DFT results

With v2-sregTM, we obtain for neutral antisite Ti on the Te sublattice (next to 3 Hf) in a sheet of Hf2Se2Te4Ti (supercell of 27 atoms) a DOS near EF (about ±0.4 eV) of 0.572 states/eV per atom.

With HLE17, we obtain for a neutral Sb monovacancy (site 1 of 2) in BiSb2ScTe6 (space group Cm) (supercell of 30 atoms) (remark: doubtful: the moment doesn't fit the electron count, so bands are partly filled on this k-mesh) a total spin magnetic moment of the cell of 1.429 Bohr magnetons and a largest local spin magnetic moment μ_spin of 0.175 Bohr magnetons.

Calculations on a Sb-on-Sn substitution (site 4 of 4) in GeS4Se6Sn4 (space group P1) (1-in-8 replacement) with r²SCAN+D3(BJ) yield a computed largest gap near EF of 0.377 eV and a computed electronic gap between occupied and empty levels of 0.000 eV.

With LDA, we obtain for the (101) surface of Au2Sn (space group I4/mmm) (13.6 Å film) a work function Φ of 4.55 eV.

Calculations on Rh substituting for V (12-fold site) in V5Se4 (space group I4/m) (1 in 15) with HSE06 (remark: doubtful: the cell isn't fully relaxed) yield a DOS near EF (about ±0.4 eV) of 0.285 states/eV per atom.

Calculations on a neutral O monovacancy (next to 2 Li, 1 Nb and 1 Ta) in Li2NbO6Ta (space group Pmm2) (supercell of 40 atoms) with r2SCAN yield an average outward relaxation of the first-neighbor shell around the defect of 0.650 Å and a maximum host-atom displacement of 1.384 Å.

Calculations on the (11-20) surface of Cs3K2AuAs2 (space group R-3m) (14.9 Å film) with HISS yield a computed Eg (direct) of 0.830 eV.

With PBEsol, we obtain for a neutral Cs monovacancy in Br2Cl4Cs2Te (space group I4/mmm) (36-atom simulation cell, with respect to the elemental phases) an E_f of 4.72 eV.

With r2SCAN, we obtain for a neutral Cl monovacancy in a sheet of CaClO (24-atom simulation cell, with respect to the elemental phases) an E_f of 2.67 eV.

Calculations on a W-on-Ta substitution in ordered Ta0.25Nb0.75C (space group Pm-3m) (1-in-4 replacement) with PBEsol yield a length of lattice vector a of 4.440 Å, an average of the 6 shortest interatomic distances from the doping site of 2.210 Å and a ΔV_atom/V_atom of -0.475 %.

With r²SCAN+rVV10, we obtain for P substituting for S (3-fold site) in Sb2S2Se (space group C2/m) (1 in 12) (remark: doubtful: it includes the strain energy of another functional's geometry) a substitutional energy of 1.55 eV.

Calculations on AuCu5Ga2 (space group I4/mmm) with HSE06 yield a DOS near EF (about ±0.4 eV) of 0.239 states/eV per atom.